Computed values

r2SCAN+rVV10 gives one N atom on free-standing monolayer 1H-MoS<sub>2</sub> with O in place of one S of the upper face (at the transition state for permeation) a frozen-sheet ν̃_harm of the highest guest mode of 793 cm^-1, a harmonic frequency of the adsorbate's 2nd highest mode (frozen substrate) of 634 cm^-1 and a 3rd highest harmonic wavenumber of the guest with the sheet frozen of 440 cm^-1.

r2SCAN+rVV10 predicts that one H atom on an unsupported h-BN monolayer with a 21.8° misorientation tilt boundary of five- and seven-membered rings bearing B–B bonds (transition state for passage through the defect, whose two faces differ after relaxation, one taken as the upper) has a frozen-sheet ν̃_harm of the highest guest mode of 2844 cm^-1, a harmonic frequency of the adsorbate's 2nd highest mode (frozen substrate) of 2096 cm^-1 and a harmonic vibrational frequency of the guest, 3rd highest, sheet atoms fixed, negative = imaginary of -1146 cm^-1.

r2SCAN+rVV10 gives a single Si atom on freestanding pristine 1L h-BN (at the landing position) (remark: within the noise) a harmonic frequency of the adsorbate's 2nd highest mode (frozen substrate) of 93 cm^-1 and a 3rd highest harmonic wavenumber of the guest with the sheet frozen of 92 cm^-1.

r2SCAN+rVV10 gives one Se atom on free-standing graphene with a divacancy (at the transition state for passing through) (remark: bonds of the sheet break open) a frozen-sheet ν̃_harm of the highest guest mode of 376 cm^-1 and a harmonic frequency of the adsorbate's 2nd highest mode (frozen substrate) of 341 cm^-1.